DFT results

Q: What does r2SCAN with spin–orbit coupling give for C20H8Cl2N4O4 (space group P21/c)?
A: The valence spin splitting is 0.00 meV, the valence spin splitting coefficient α is 0.00 eV Å, the conduction spin splitting is 0.00 meV and the conduction spin splitting coefficient α is 0.00 eV Å.

Task: estimate the r2SCAN with spin–orbit coupling result for monoclinic Ca4AsTe2Cl (space group P2/m, monoclinic).
Answer: valence spin splitting 0.00 meV, valence spin splitting coefficient α 0.00 eV Å, conduction spin splitting 0.00 meV and conduction spin splitting coefficient α 0.00 eV Å